Calculated properties

compound; system; theory; density of states N(E) averaged over approximately EF ± 0.4 eV [states/eV per atom]
molybdenum; point defect Ti(Mo), 1-in-32 replacement; BEEF-vdW; 0.651